When monoclinic B6 Mn1 V1 (Cm, No. 8) is calculated with hybrid DFT (HSE06), the average DOS within approximately ±0.4 eV of the Fermi level is 0.142 states/eV per atom, the spin polarization around the Fermi energy is 28.28 %, the maximum zone-centre phonon frequency ω_max of the modelled cell is 914.8 cm^-1 and the highest spin moment of any atom is 2.480 μB.
We ran DFT (LDA) on a Cr atom occupying a vanadium lattice site (Cr(V)) in trigonal S2 Se2 Sn1 V1 (P3̄m1, No. 164) (1-in-4 replacement) and found that its substitutional energy is 1.0 eV.
We ran HSE06+D3(BJ) on CuBi (Pmma) and found that its average DOS within approximately ±0.2 eV of the Fermi level is 0.264 states/eV per atom.
We ran optB86b-vdW on a (110)-oriented tetragonal Mo1 Rh4 surface (I4/m, No. 87) (film thickness 8.5 Å) and found that its WF is 4.7 eV.
When an ultrathin sheet of monoclinic ordered Sn₀.₇₅Ge₀.₂₅S₀.₂₅Se₁.₇₅ (Cm, No. 8) (1L nanosheet) is calculated with r2SCAN+D3(BJ), the calculated band gap Eg is 0.8 eV.
We ran rev-vdW-DF2 on an Ir atom occupying a Pt lattice site (Ir(Pt)) in orthorhombic Al3 Pt1 Y4 (Pmm2, No. 25) (1-in-4 replacement) (remark: doubtful: it includes the strain energy of another functional's geometry) and found that its substitutional energy is 0.7 eV.
When a Mn atom occupying a vanadium lattice site (Mn(V)) in hexagonal N4 Nb1 Ta2 V1 (P6̄m2, No. 187) (1-in-4 replacement) is calculated with DFT-PBEsol (remark: doubtful), the substitutional energy is 2.5 eV.
We ran r2SCAN+rVV10 on tetragonal As1 Mn1 Pd5 (P4/mmm, No. 123) and found that its average DOS within approximately ±0.4 eV of the Fermi level is 0.303 states/eV per atom, its spin polarization around the Fermi energy is 26.34 % and its highest spin moment of any atom is 4.323 μB.
We ran DFT (r2SCAN) on monoclinic ordered In₀.₈Al₀.₂P₀.₄As₀.₆ (Cm, No. 8) and found that its calculated largest energy gap near the Fermi level is 0.609 eV and its calculated E_LUMO − E_HOMO is 0.609 eV.
When a neutral Pd-site vacancy (v(Pd)) in hexagonal Pd1 S2 V1 (P6̄m2, No. 187) (calculated in a cell of 36 atoms) is calculated with DFT-PBEsol, the average DOS within approximately ±0.4 eV of the Fermi level is 0.597 states/eV per atom.
When a Bi atom occupying a Te lattice site (Bi(Te)) (site 4 of 4) in monoclinic ordered GaTe₀.₅Se₀.₁₂₅S₀.₃₇₅ (Pm, No. 6) (1-in-8 replacement) is calculated with r2SCAN+D3(BJ) (remark: doubtful: the k-mesh, or the interpolation on it, may be too coarse), the avg. dopant–NN distance (3 neighbors) is 2.722 Å.
We ran PET-OMat-S+D3(BJ) (machine-learned potential) on monoclinic ordered In₀.₁Ga₀.₇Al₀.₂As₀.₂Sb₀.₈ (Pm, No. 6) and found that its cell volume per atom is 28 Å^3/atom.
We ran DFT (r2SCAN) on an In atom occupying a Pd lattice site (In(Pd)) in hexagonal Co3 Pd2 (P6₃/mmc, No. 194) (with 6.25% indium) and found that its lattice parameter a is 2.643 Å, its c is 21.17 Å, its avg. dopant–NN distance (12 neighbors) is 2.691 Å and its volumetric strain based on volume per atom is 1.041 %.
We ran DFT (r2SCAN) on a neutral Nb-on-Ta antisite defect (Nb(Ta)) in tetragonal Nb1 Sb1 Ta2 (P4₂/mmc, No. 131) (calculated in a cell of 32 atoms) and found that its mean outward relaxation of the nearest neighbours around the defect is 0.002 Å and its largest displacement magnitude among host-lattice atoms is 0.008 Å.
When a (100)-oriented monoclinic Cs1 F4 Sb1 surface (C2, No. 5) (film thickness 11.3 Å) is calculated with DFT (LDA), the E_surf is 0.2 J m-2.
When a Sb atom occupying a Pb lattice site (Sb(Pb)) in monoclinic Cd1 Pb1 Sn2 Te4 (P2/m, No. 10) (1-in-4 replacement) is calculated with DFT-PBEsol, the substitutional energy is 0.7 eV.
When B substituting for Zn in ZnO2 (Pa-3) (1 in 8) is calculated with DFT-PBEsol, the net μ_spin per cell is 1 μB and the highest spin moment of any atom is 0.265 μB.
We ran DFT (r2SCAN) on a Sb atom occupying a P lattice site (Sb(P)) (next to 1 Al and 3 Ga) in orthorhombic ordered Ga₀.₇₅Al₀.₂₅P (I2₁2₁2₁, No. 24) (1-in-16 replacement) and found that its lattice parameter a is 5.504 Å, its b lattice parameter is 5.505 Å, its c is 21.97 Å, its avg. dopant–NN distance (4 neighbors) is 2.557 Å and its volumetric strain based on volume per atom is 2.294 %.
When a neutral As-on-In antisite defect (As(In)) (site 2 of 2) in hexagonal Al1 As3 In2 (P6₃mc, No. 186) (36-site supercell, all Δμ = 0 relative to the elemental phases) is calculated with DFT-PBEsol, the defect formation energy is 1.4 eV.
When I substituting for Se (site 8 of 8) in In5Ga3Se8 (Pm) (1 in 16) is calculated with r2SCAN+D3(BJ), the lattice parameter a is 6.823 Å, the b lattice parameter is 3.936 Å, the c is 16.75 Å, the avg. dopant–NN distance (3 neighbors) is 2.990 Å and the volumetric strain based on volume per atom is 1.829 %.
We ran DFT (LDA) on an As atom occupying a Sn lattice site (As(Sn)) (site 3 of 8) in triclinic ordered Sn₀.₅Ge₀.₄₃₇₅Si₀.₀₆₂₅ (P1, No. 1) (1-in-16 replacement) and found that its average DOS within approximately ±0.4 eV of the Fermi level is 0.167 states/eV per atom.
When a neutral V vacancy in Nb7V (I4/mmm) (32-atom cell) is calculated with DFT (r2SCAN) (remark: doubtful: the result may have an error that comes from the set-up or the analysis), the mean outward relaxation of the nearest neighbours around the defect is -0.001 Å.
We ran DFT-PBEsol on monoclinic S3 Ti1 V1 (P2₁/m, No. 11) and found that its average DOS within approximately ±0.2 eV of the Fermi level is 0.579 states/eV per atom, its VRH shear modulus G is 61.48 GPa, its E_Hill is 149.3 GPa, its ν_VRH is 0.214, its vL (polycrystal) is 6.396 km/s and its polycrystalline transverse sound velocity is 3.857 km/s.
We ran rSCAN on an Ag atom occupying a Ca lattice site (Ag(Ca)) in K2NiF4-type Ca₂SiO₄ (1-in-10 replacement) and found that its net μ_spin per cell is 1 μB and its highest spin moment of any atom is 0.286 μB.